{"compound": "MnInTiSe₃", "space_group": "P2₁/m", "method": "r2SCAN shifted to the HSE06 gap", "calculated onset above band gap [eV]": 0.19, "onset of direct absorption at 10 per μm [eV]": 2.10, "direct absorption at 589 nm [per μm]": 10, "efficiency of an ideal solar cell 0.5 μm thick by direct absorption [%]": 27.7}
{"compound": "TlAgNpSe3", "space_group": "Cmcm", "method": "r2SCAN+rVV10 shifted to the HSE06 gap", "calculated onset above band gap [eV]": 0.21, "onset of direct absorption at 10 per μm [eV]": 1.93, "direct absorption at 589 nm [per μm]": 12, "efficiency of an ideal solar cell 0.5 μm thick by direct absorption [%]": 24.3}
{"compound": "TiNb₃O₆", "space_group": "R3̄", "method": "r2SCAN+U shifted to the HSE06 gap", "calculated onset above band gap [eV]": 0.17, "onset of direct absorption at 10 per μm [eV]": 1.95, "direct absorption at 589 nm [per μm]": 18, "efficiency of an ideal solar cell 0.5 μm thick by direct absorption [%]": 27.0}
{"compound": "Ag6MgF8", "space_group": "R-3", "method": "r2SCAN shifted to the HSE06 gap", "calculated onset above band gap [eV]": 0.37, "onset of direct absorption at 10 per μm [eV]": 4.27, "direct absorption at 589 nm [per μm]": 0.00, "efficiency of an ideal solar cell 0.5 μm thick by direct absorption [%]": 7.5}
{"compound": "Tl₂CaNb₂O₇", "space_group": "C2/m", "method": "r2SCAN+rVV10 shifted to the HSE06 gap", "calculated onset above band gap [eV]": 1.58, "onset of direct absorption at 10 per μm [eV]": 4.16, "direct absorption at 589 nm [per μm]": 0.00, "efficiency of an ideal solar cell 0.5 μm thick by direct absorption [%]": 0.1}
{"compound": "Ca5BC4Cl3", "space_group": "Cmcm", "method": "r2SCAN shifted to the HSE06 gap", "calculated onset above band gap [eV]": 0.98, "onset of direct absorption at 10 per μm [eV]": 2.54, "direct absorption at 589 nm [per μm]": 0.33, "efficiency of an ideal solar cell 0.5 μm thick by direct absorption [%]": 11.0}
{"compound": "CaCu₂SiSe₄", "space_group": "I4̄2m", "method": "r2SCAN shifted to the HSE06 gap", "calculated onset above band gap [eV]": 0.34, "onset of direct absorption at 10 per μm [eV]": 3.30, "direct absorption at 589 nm [per μm]": 0.00, "efficiency of an ideal solar cell 0.5 μm thick by direct absorption [%]": 9.1}
{"compound": "KP5", "space_group": "Pmc21", "method": "r2SCAN+rVV10 shifted to the HSE06 gap", "calculated onset above band gap [eV]": 0.08, "onset of direct absorption at 10 per μm [eV]": 2.70, "direct absorption at 589 nm [per μm]": 2.5, "efficiency of an ideal solar cell 0.5 μm thick by direct absorption [%]": 21.0}